{"formula": "I* on Si-terminated PtSi(011), axes b < a < c, pre-covered by 3.8 CH3*/nm²", "case": "1.58 nm² of surface per periodic cell", "xc": "rev-vdW-DF2", "shortest bond from adsorbate I to surface Si [Å]": 2.52}